A Ti_{Ga} center in CuAu-I ordered InGaAs₂ (P-4m2) (net spin 0 μB at charge +1 and 1 μB at charge 0) was studied in HSE06 (remark: such energies were too low in their lab check), where its Eem for electron capture at q = +1 (vertical, if radiative) equals 0.28 eV, its vertical photoionization energy for electron emission from charge state 0 equals 0.60 eV and its vertical hole photoionization energy of the defect in charge state +1 equals 0.35 eV. A Ni_{Zr} center in m-ZrO₂ (net spin 2 μB at charge -2 and 1 μB at charge -3) was studied in r2SCAN (remark: one charge would lose its carrier to a band; the host also self-traps holes; such energies were too low in their lab check), where its vertical emission energy for recombination of a valence band hole with the defect in charge state -3 equals 2.74 eV. Within r2SCAN, Na on Al's site in wurtzite AlN (P63mc) (net spin 1 μB at charge -1 and 0 μB at charge -2) (remark: such energies were too low in their lab check) is found to have an Eem for electron capture at q = -1 (vertical, if radiative) of 2.91 eV, a vertical photoionization energy for electron emission from charge state -2 of 3.91 eV, a vertical emission energy for recombination of a valence band hole with the defect in charge state -2 of 1.00 eV and a vertical hole photoionization energy of the defect in charge state -1 of 2.00 eV. Cr on Hf's site in HfZrO4 (Pc) (net spin 2 μB at charge 0 and 3 μB at charge -1) was studied in HISS (remark: such values missed their lab check), where its Eem for electron capture at q = 0 (vertical, if radiative) equals 3.20 eV and its vertical photoionization energy for electron emission from charge state -1 equals 5.95 eV. Within HISS, a Ge_{Si}-Te_{Si} pair in diamond cubic Si (Fd-3m) (net spin 0 μB at charge +2 and 1 μB at charge +1) (remark: such values missed their lab check) is found to have an Eem for electron capture at q = +2 (vertical, if radiative) of 0.36 eV, a vertical photoionization energy for electron emission from charge state +1 of 0.42 eV, a vertical emission energy for recombination of a valence band hole with the defect in charge state +1 of 1.00 eV and a vertical hole photoionization energy of the defect in charge state +2 of 1.06 eV. Within DD-r2SCAN, a substitutional vanadium impurity at the Ge site in rutile GeO₂ (P4₂/mnm) (net spin 0 μB at charge +1 and 1 μB at charge 0) (remark: such values missed their lab check) is found to have an Eem for electron capture at q = +1 (vertical, if radiative) of 2.79 eV, a vertical photoionization energy for electron emission from charge state 0 of 4.86 eV, a vertical emission energy for recombination of a valence band hole with the defect in charge state 0 of 0.14 eV and a vertical hole photoionization energy of the defect in charge state +1 of 2.21 eV. Within r2SCAN, a Co_{Sn} center in tetragonal rutile SnO₂ (net spin 2 μB at charge +1 and 1 μB at charge 0) (remark: the spin is unsure; one charge would lose its carrier to a band; such energies were too low in their lab check) is found to have an Eem for electron capture at q = +1 (vertical, if radiative) of 1.30 eV and a vertical hole photoionization energy of the defect in charge state +1 of 0.48 eV. A N_{O} center in zircon-type HfSiO₄ (net spin 1 μB at charge +4 and 2 μB at charge +3) was studied in r2SCAN (remark: it has rearranged away from the named sites; the same atoms are lower as another defect; one charge is never the lowest (negative U); the spin is unsure; such energies were too low in their lab check), where its Eem for electron capture at q = +4 (vertical, if radiative) equals 3.55 eV and its vertical hole photoionization energy of the defect in charge state +4 equals 2.44 eV. A N_{C} center in cubic diamond (C) (net spin 0 μB at charge +1 and 1 μB at charge 0) was studied in HSE06 (remark: such energies were too low in their lab check), where its Eem for electron capture at q = +1 (vertical, if radiative) equals 0.55 eV, its vertical photoionization energy for electron emission from charge state 0 equals 3.22 eV, its vertical emission energy for recombination of a valence band hole with the defect in charge state 0 equals 2.08 eV and its vertical hole photoionization energy of the defect in charge state +1 equals 4.75 eV. A V_{Te} center in cubic ZnTe (net spin 0 μB at charge +2 and 1 μB at charge +1) was studied in DD-r2SCAN (remark: one charge is never the lowest (negative U); such values missed their lab check), where its Eem for electron capture at q = +2 (vertical, if radiative) equals 0.26 eV, its vertical photoionization energy for electron emission from charge state +1 equals 1.85 eV, its vertical emission energy for recombination of a valence band hole with the defect in charge state +1 equals 0.64 eV and its vertical hole photoionization energy of the defect in charge state +2 equals 2.23 eV. Within DD-r2SCAN, a V_{O} center in theta-Al₂O₃ (on the O site with 3 Al neighbours at a mean 1.83 Å, net spin 1 μB at charge +1 and 0 μB at charge 0, in a metastable form at charge 0) (remark: one charge is never the lowest (negative U); such values missed their lab check) is found to have an Eem for electron capture at q = +1 (vertical, if radiative) of 2.38 eV, a vertical photoionization energy for electron emission from charge state 0 of 5.68 eV, a vertical emission energy for recombination of a valence band hole with the defect in charge state 0 of 2.97 eV and a vertical hole photoionization energy of the defect in charge state +1 of 6.27 eV. N on O's site in Si2N2O (Cmc21) (net spin 2 μB at charge +1 and 1 μB at charge 0, in a metastable form at charge 0) was studied in HSE06 (remark: such energies were too low in their lab check), where its Eem for electron capture at q = +1 (vertical, if radiative) equals 5.28 eV and its vertical hole photoionization energy of the defect in charge state +1 equals 1.32 eV. A Cd_{Ga}-V_{Ga} pair in wurtzite GaN (P6₃mc) (net spin 2 μB at charge -2 and 1 μB at charge -3) was studied in HSE06 (remark: the pair isn't bound at some charges; such energies were too low in their lab check), where its Eem for electron capture at q = -2 (vertical, if radiative) equals 0.47 eV, its vertical photoionization energy for electron emission from charge state -3 equals 1.63 eV, its vertical emission energy for recombination of a valence band hole with the defect in charge state -3 equals 1.58 eV and its vertical hole photoionization energy of the defect in charge state -2 equals 2.75 eV. C on B's site in h-BN (P63/mmc) (net spin 0 μB at charge +1 and 1 μB at charge 0) was studied in HISS (remark: such values missed their lab check), where its Eem for electron capture at q = +1 (vertical, if radiative) equals 1.71 eV, its vertical photoionization energy for electron emission from charge state 0 equals 2.96 eV, its vertical emission energy for recombination of a valence band hole with the defect in charge state 0 equals 3.30 eV and its vertical hole photoionization energy of the defect in charge state +1 equals 4.55 eV. A Co_{La} center in A-type La₂O₃ (net spin 4 μB at charge 0 and 3 μB at charge -1) was studied in r2SCAN (remark: such energies were too low in their lab check), where its Eem for electron capture at q = 0 (vertical, if radiative) equals 1.38 eV and its vertical photoionization energy for electron emission from charge state -1 equals 3.52 eV. A Rhᵢ center in zincblende GaAs (net spin 2 μB at charge +1 and 1 μB at charge 0) was studied in r2SCAN (remark: such energies were too low in their lab check), where its Eem for electron capture at q = +1 (vertical, if radiative) equals 0.24 eV, its vertical photoionization energy for electron emission from charge state 0 equals 0.59 eV, its vertical emission energy for recombination of a valence band hole with the defect in charge state 0 equals 0.37 eV and its vertical hole photoionization energy of the defect in charge state +1 equals 0.71 eV. A N_{O}-V_{Ga} pair in beta-Ga₂O₃ (on the Ga site with 4 O neighbours at a mean 1.84 Å and the O site with 3 Ga neighbours at a mean 1.87 Å, net spin 1 μB at charge -1 and 0 μB at charge -2, in a metastable form at charge -1) was studied in DD-r2SCAN (remark: one charge is never the lowest (negative U); the host also self-traps holes; such values missed their lab check), where its vertical emission energy for recombination of a valence band hole with the defect in charge state -2 equals 1.40 eV and its vertical hole photoionization energy of the defect in charge state -1 equals 4.92 eV. Within DD-r2SCAN, Pb on Zn's site in zinc-blende ZnSe (F-43m) (net spin 0 μB at charge +2 and 1 μB at charge +1) (remark: such values missed their lab check) is found to have an Eem for electron capture at q = +2 (vertical, if radiative) of 1.86 eV, a vertical photoionization energy for electron emission from charge state +1 of 2.66 eV, a vertical emission energy for recombination of a valence band hole with the defect in charge state +1 of 0.15 eV and a vertical hole photoionization energy of the defect in charge state +2 of 0.95 eV. Within DD-r2SCAN, a Sn_{In}-V_{In} pair in c-In₂O₃ (on the In site with 6 O neighbours at a mean 2.18 Å and the In site with 6 O neighbours at a mean 2.19 Å, net spin 2 μB at charge +2 and 1 μB at charge +1) (remark: the host also self-traps holes; such values missed their lab check) is found to have a vertical emission energy for recombination of a valence band hole with the defect in charge state +1 of 0.11 eV and a vertical hole photoionization energy of the defect in charge state +2 of 2.33 eV. Within HSE06, Ta on Ga's site in zinc-blende GaP (F-43m) (net spin 1 μB at charge +1 and 2 μB at charge 0) (remark: such energies were too low in their lab check) is found to have an Eem for electron capture at q = +1 (vertical, if radiative) of 1.34 eV, a vertical photoionization energy for electron emission from charge state 0 of 1.56 eV, a vertical emission energy for recombination of a valence band hole with the defect in charge state 0 of 0.70 eV and a vertical hole photoionization energy of the defect in charge state +1 of 0.92 eV. A Ni_{Ti} center in anatase TiO₂ (net spin 0 μB at charge 0 and 1 μB at charge -1) was studied in HSE06 (remark: the same atoms are lower as another defect; the host also self-traps holes; such energies were too low in their lab check), where its vertical emission energy for recombination of a valence band hole with the defect in charge state -1 equals 0.18 eV and its vertical hole photoionization energy of the defect in charge state 0 equals 2.07 eV. A C_{O}-La_{Hf} pair in monoclinic HfO₂ (on the O site with 4 Hf neighbours at a mean 2.20 Å, net spin 0 μB at charge -1 and 1 μB at charge -2, in a metastable form at charge -2) was studied in HSE06 (remark: a lower electronic state was found; the host also self-traps holes; such energies were too low in their lab check), where its vertical emission energy for recombination of a valence band hole with the defect in charge state -2 equals 1.89 eV. An Ag_{Mg} center in periclase (MgO) (net spin 2 μB at charge +1 and 1 μB at charge 0) was studied in DD-r2SCAN (remark: such values missed their lab check), where its Eem for electron capture at q = +1 (vertical, if radiative) equals 4.80 eV, its vertical photoionization energy for electron emission from charge state 0 equals 7.24 eV, its vertical emission energy for recombination of a valence band hole with the defect in charge state 0 equals 1.38 eV and its vertical hole photoionization energy of the defect in charge state +1 equals 3.82 eV.